Computed values

otherwise H-covered Si(001)-2×1, gain peak (mostly the umbrella of CH3 bonded to Ge) in the infrared difference spectrum (after less before, reacting groups only, field normal to the surface, 20 cm-1 line width) of the step SiH3CH3(g) → SiH3* + CH3* (at neighbouring atoms of two dimers in one row (bare Ge and bare Ge)), 2.4 nm² cell by r2SCAN+rVV10 (remark: not checked against measurements; this method's intensities are noisy on Si and Ge, and weak ones by twofold or more; the product may have lower forms) → infrared intensity gained (per cell, as that of one line of the same height) 2.6 km/mol
a-SiO₂ with 4.1 surface OH sites per nm², gain peak (mostly the bend of CH bonded to two C) in the infrared difference spectrum (after less before, reacting groups only, field normal to the surface, 20 cm-1 line width) of the step O-H* + SiPh(OMe)3 → O-SiPh(OMe)2* + MeOH, A_cell = 1.5 nm² by r2SCAN+rVV10 (remark: not checked against measurements; one small patch, and a learned potential made the glass; the product may have lower forms) → infrared intensity gained (per cell, as that of one line of the same height) 1.6 km/mol